Task: estimate the PBE0 result for VSbO5 in Pm.
Answer: calculated bandgap energy 2.3 eV

Q: What does PBE+D3(BJ) give for WMoS3Se in Pm?
A: The average spacing between neighboring layers is 6.147 Å.

Q: What does HSE06@PBE give for a (11-20) slab of AlN (thickness t = 9.4 Å)?
A: The calculated bandgap energy is 4.2 eV.
Experiment gives bulk AlN (2H, P63mc) a band gap of 6.2 eV (300 K).

Task: estimate the PBE result for rocksalt ZrC in Fm-3m.
Answer: N(E) within ~0.2 eV of E_F 0.154 states/eV per atom and Fermi-surface average of v_F 5.636 10⁵ m/s

Q: What does EAM (force field) give for AgAu in P4/mmm?
A: The speed of sound (shear waves, polycrystal) is 1.511 km/s and the elastic Debye temperature θ_D is 198.6 K.

Q: What does r²SCAN+D4 give for alpha-quartz SiO2 in P3221 (remark: doubtful: it includes the strain energy of another functional's geometry)?
A: The E_form is -3.1 eV per atom.
When it is measured, the formation enthalpy is -910.7 kJ/mol (alpha quartz, single crystal, 298.15 K).

Task: estimate the LDA result for a sheet of SnBiSbTe4 in R3m (2 layers) (remark: doubtful).
Answer: E_vac − E_CBM 4.6 eV

Task: estimate the PBEsol result for a (010) slab of WIrO4 in Cmmm (thickness t = 13.4 Å).
Answer: mean nearest-neighbor separation 1.958 Å, separation of the film's two opposite outermost atomic planes 12.52 Å and shortest interatomic distance d_min 1.910 Å